First-principles data

Within DFT (LDA), ScNi4Ga (Cmmm) (remark: without LO-TO splitting) is found to have a highest zone-center phonon frequency of 387 cm-1.